Simulation summary

gaseous GaCl(NMe2)2, name: chlorobis(dimethylamido)gallium
functional: ωB97M-V without VV10//ωB97X-D3(BJ)
remark: not checked against measurements
rotationally averaged electronic polarisability in the static limit: 16.6 Å3